DFT results

Crystal & Symmetry & Theory & Average DOS within approximately ±0.2 eV of the Fermi level [states/eV per atom] \\
\hline
LaZn2GaAl & Imm2 & mBEEF & 0.287 \\
InB$_{4}$NP$_{4}$ & No. 160 & r2SCAN meta-GGA & 0.125 \\